Simulation summary

| Formula | Symmetry | System | Functional | Remark | Result |
|---|---|---|---|---|---|
| LaLuK2F8 | P4/mmm | 2 + 2 superlattice | PBEsol | - | strong-absorption onset (α = 10 μm⁻¹) 7.358 eV; reflectance R at λ = 589 nm 5.016 %; optical constant n at 589 nm 1.577; optical extinction coefficient at a wavelength of 589 nm 0.000; optical constant n at 193 nm 1.803; optical extinction coefficient at a wavelength of 193 nm 0.005 |
| KBaSb | #194 | - | TPSS | - | volume 39.5 Å³/atom |
| Hf2Ti2In | #59 | m/n superlattice, m = 2, n = 2 | BLYP | - | electronic density of states near the Fermi level (within about 0.4 eV) 1.231 states/eV per atom |
| NbFeCo4 | #216 | - | PET-OMat-S (machine-learned potential) | - | bulk modulus B0 171 GPa |
| Mo3WS4Se4 | #6 | - | r2SCAN+rVV10 | doubtful: it includes the strain energy of another functional's geometry | ΔEf -0.87 eV per atom |
| BaAg2ZnGe | #44 | - | r2SCAN+SOC | - | theoretical Eg 0.00 eV |
| Cr4BC | #125 | m/n superlattice, m = 1, n = 1 | LDA | - | electronic density of states near the Fermi level (within about 0.4 eV) 0.868 states/eV per atom |
| InGaAl2Sb4 | #16 | - | r2SCAN+D3(BJ) | doubtful: it includes the strain energy of another functional's geometry | ΔEf 0.06 eV per atom |